Calculated properties

BaSr2CaSe4 [Cmmm] by HSE => energy of formation -2.24 eV/atom
CaAgZn2Al [Imm2] by GGA-PBEsol => energy of formation -0.23 eV/atom
RhCu2Al2 [P3m1] by DFT-LDA => energy of formation -0.35 eV/atom
VPb2Br6 [C2/m] by DFT-LDA => energy of formation -1.15 eV/atom
Hf2Cu2Si2AsP [P4mm] by HSE => energy of formation -0.69 eV/atom
BaAuGa2Si [I4mm] by MS-PBEl => energy of formation -0.51 eV/atom
LaSi2TaO8 [I-4m2] by r²SCAN => energy of formation -3.08 eV/atom
SnSTe [P63mc] by RPA@r²SCAN (remark: doubtful: it includes the strain energy of another functional's geometry) => energy of formation -0.23 eV/atom
Ge3Sn3C2 [Cm] by BLYP => energy of formation 0.61 eV/atom
ZrWN2 [P-6] by GGA-PBEsol => energy of formation -1.16 eV/atom
Fr4ZnAsP [R3m] by GGA-PBEsol => energy of formation -0.34 eV/atom
RbKS [F-43m] by r²SCAN => energy of formation -1.23 eV/atom